Simulation summary

Crystal	Case	Method	Remark	Result
a-Si:H with C_H = 10 at.% (simulation cell: H12Si108)	reaction Si-H + HBr → Si-Br + H2 of one molecule with one Si-H bond, at one 1.5 Å bond picked as typical, with the attacked Si bonded to H at 1.50, Si at 2.38, Si at 2.39 and Si at 2.41 Å, and the leaving H to 1 Si, at the transition state	r2SCAN+rVV10	a learned potential made the glass	imaginary wavenumber with the rest of the glass held still 35 cm-1; distance from the attacked Si to the leaving H 1.95 Å; distance from the attacked Si to the molecule's Br 2.84 Å; distance from the molecule's Br to the transferred H 2.21 Å; distance from the leaving H to the transferred H 0.80 Å
non-crystalline Ta3N5	reaction Ta-N + CH3OH → Ta-OCH3 + H-N of one molecule with one Ta-N bond, at one 2.11 Å bond picked for a low transition state, with the attacked Ta bonded to 6 N, and the leaving N to 4 Ta at angles of 95°, 119° and 148° to the bond, at the transition state	r2SCAN+rVV10	a learned potential made the glass; other bonds change too; the attacked bond doesn't fully break	imaginary wavenumber with the rest of the glass held still 1281 cm-1; distance from the attacked Ta to the leaving N 2.21 Å; distance from the attacked Ta to the molecule's O 2.25 Å; distance from the molecule's O to the transferred H 1.21 Å; distance from the leaving N to the transferred H 1.36 Å
amorphous SrTiO3	reaction Ti-O + NH3 → Ti-NH2 + H-O of one molecule with one Ti-O bond, at one 1.78 Å bond picked as typical, with the attacked Ti bonded to 4 O, and the leaving O to 1 Ti and 3 Sr at angles of 99°, 108° and 133° to the bond, at the transition state	r2SCAN+rVV10	a learned potential made the glass; other bonds change too; the attacked bond doesn't fully break	imaginary wavenumber with the rest of the glass held still 381 cm-1; distance from the attacked Ti to the leaving O 1.96 Å; distance from the attacked Ti to the molecule's N 2.33 Å; distance from the molecule's N to the transferred H 1.45 Å; distance from the leaving O to the transferred H 1.09 Å
borophosphosilicate glass (Si28B6P4O75, B:P:Si = 3:2:14)	reaction P-O + HCl → P-Cl + H-O of one molecule with one P-O bond, at one 1.57 Å bond picked as typical, with the attacked P bonded to 4 O, and the leaving O to 1 P and 1 Si at an angle of 123° to the bond, at the transition state	r2SCAN+rVV10	the glass is a bond-switching model	imaginary wavenumber with the rest of the glass held still 50 cm-1; distance from the attacked P to the leaving O 1.85 Å; distance from the attacked P to the molecule's Cl 2.65 Å; distance from the molecule's Cl to the transferred H 1.74 Å; distance from the leaving O to the transferred H 1.05 Å
silicon-rich hydrogenated amorphous silicon nitride (SiN:H) with 13% H (modelled as Si52N56H16)	reaction Si-N + HCl → Si-Cl + H-N of one molecule with one Si-N bond, at one 1.76 Å bond picked for a low product, with the attacked Si bonded to 1 H, 2 N and 1 Si, and the leaving N to 3 Si at angles of 119° and 125° to the bond, at the transition state	r2SCAN+rVV10	the glass is a bond-switching model; the highest of 2 saddles; leaves out any barrier to the bond's final parting; a higher saddle may lie on the way	imaginary wavenumber with the rest of the glass held still 45 cm-1; distance from the attacked Si to the leaving N 1.93 Å; distance from the attacked Si to the molecule's Cl 2.49 Å; distance from the molecule's Cl to the transferred H 2.45 Å; distance from the leaving N to the transferred H 1.04 Å
amorphous Si40O40N18C10H14 cell representing SiOCN with 11 at.% H	reaction Si-O + CH3OH → Si-OCH3 + H-O of one molecule with one Si-O bond, at one 1.62 Å bond picked as typical, with the attacked Si bonded to 2 O and 2 N, and the leaving O to 2 Si at an angle of 130° to the bond, at the transition state	r2SCAN+rVV10	the glass is a bond-switching model	imaginary wavenumber with the rest of the glass held still 194 cm-1; distance from the attacked Si to the leaving O 2.01 Å; distance from the attacked Si to the molecule's O 1.78 Å; distance from the molecule's O to the transferred H 1.39 Å; distance from the leaving O to the transferred H 1.04 Å
non-crystalline La2Hf2O7	reaction La-O + H2O → La-OH + H-O of one molecule with one La-O bond, at one 2.5 Å bond picked for a low product, with the attacked La bonded to 7 O, and the leaving O to 2 Hf and 1 La at angles of 105° and 108° to the bond, at the transition state	r2SCAN+rVV10	a learned potential made the glass; other bonds change too; the attacked bond doesn't fully break	imaginary wavenumber with the rest of the glass held still 269 cm-1; distance from the attacked La to the leaving O 2.97 Å; distance from the attacked La to the molecule's O 2.47 Å; distance from the molecule's O to the transferred H 1.19 Å; distance from the leaving O to the transferred H 1.21 Å
non-crystalline Y2Si2O7	reaction Y-O + NH3 → Y-NH2 + H-O of one molecule with one Y-O bond, at one 2.3 Å bond picked as typical, with the attacked Y bonded to 7 O, and the leaving O to 1 Si and 3 Y at angles of 98°, 105° and 129° to the bond, at the transition state	r2SCAN+rVV10	a learned potential made the glass; other bonds change too; the attacked bond doesn't fully break	imaginary wavenumber with the rest of the glass held still 554 cm-1; distance from the attacked Y to the leaving O 2.49 Å; distance from the attacked Y to the molecule's N 2.48 Å; distance from the molecule's N to the transferred H 1.85 Å; distance from the leaving O to the transferred H 1.00 Å
amorphous silicon oxycarbide with 9% C and no H (modelled as Si42C10O64)	reaction Si-O + CH3OH → Si-OCH3 + H-O of one molecule with one Si-O bond, at one 1.63 Å bond picked as typical, with the attacked Si bonded to 4 O, and the leaving O to 2 Si at an angle of 134° to the bond, at the transition state	r2SCAN+rVV10	the glass is a bond-switching model	imaginary wavenumber with the rest of the glass held still 716 cm-1; distance from the attacked Si to the leaving O 1.97 Å; distance from the attacked Si to the molecule's O 1.78 Å; distance from the molecule's O to the transferred H 1.27 Å; distance from the leaving O to the transferred H 1.16 Å
amorphous LaAlO3	reaction Al-O + H2O → Al-OH + H-O of one molecule with one Al-O bond, at one 1.75 Å bond picked as typical, with the attacked Al bonded to 4 O, and the leaving O to 2 Al and 2 La at angles of 85°, 121° and 126° to the bond, at the transition state	r2SCAN+rVV10	a learned potential made the glass; other bonds change too	imaginary wavenumber with the rest of the glass held still 352 cm-1; distance from the attacked Al to the leaving O 1.94 Å; distance from the attacked Al to the molecule's O 2.01 Å; distance from the molecule's O to the transferred H 1.66 Å; distance from the leaving O to the transferred H 0.98 Å
non-crystalline HfAl2O5	reaction Hf-O + NH3 → Hf-NH2 + H-O of one molecule with one Hf-O bond, at one 3.89 Å bond picked for a low transition state, with the attacked Hf bonded to 6 O, and the leaving O to 1 Al and 2 Hf at angles of 64°, 67° and 134° to the bond, at the transition state	r2SCAN+rVV10	a learned potential made the glass; other bonds change too; the attacked bond doesn't fully break; a higher saddle may lie on the way	imaginary wavenumber with the rest of the glass held still 650 cm-1; distance from the attacked Hf to the leaving O 3.83 Å; distance from the attacked Hf to the molecule's N 2.37 Å; distance from the molecule's N to the transferred H 1.28 Å; distance from the leaving O to the transferred H 1.21 Å
non-crystalline Ta2O5	reaction Ta-O + CH3OH → Ta-OCH3 + H-O of one molecule with one Ta-O bond, at one 2.11 Å bond picked as typical, with the attacked Ta bonded to 6 O, and the leaving O to 3 Ta at angles of 104° and 127° to the bond, at the transition state	r2SCAN+rVV10	a learned potential made the glass; other bonds change too; the attacked bond doesn't fully break	imaginary wavenumber with the rest of the glass held still 999 cm-1; distance from the attacked Ta to the leaving O 2.17 Å; distance from the attacked Ta to the molecule's O 2.26 Å; distance from the molecule's O to the transferred H 1.21 Å; distance from the leaving O to the transferred H 1.26 Å
densified SiO2 glass	reaction Si-O + H2 → Si-H + H-O of one molecule with one Si-O bond, at one 1.61 Å bond picked as typical, with the attacked Si bonded to 4 O, and the leaving O to 2 Si at an angle of 142° to the bond, at the transition state	r2SCAN+rVV10	the glass is a bond-switching model	imaginary wavenumber with the rest of the glass held still 676 cm-1; distance from the attacked Si to the leaving O 1.85 Å; distance from the attacked Si to the molecule's attacking H 1.63 Å; distance from the molecule's attacking H to the transferred H 1.23 Å; distance from the leaving O to the transferred H 1.08 Å
methylated silica glass (SiCOH) with equal numbers of methyl groups and Si atoms (simulation cell Si22C22O33H66)	reaction Si-CH3 + HBr → Si-Br + CH4 of one molecule with one Si-CH3 bond, at one 1.85 Å bond picked for a low transition state, with the attacked Si bonded to 2 O and 2 C, and the leaving C to 3 H and 1 Si at angles of 111°, 111° and 113° to the bond, at the transition state	r2SCAN+rVV10	the glass is a bond-switching model	imaginary wavenumber with the rest of the glass held still 127 cm-1; distance from the attacked Si to the leaving C 2.31 Å; distance from the attacked Si to the molecule's Br 3.01 Å; distance from the molecule's Br to the transferred H 2.14 Å; distance from the leaving C to the transferred H 1.17 Å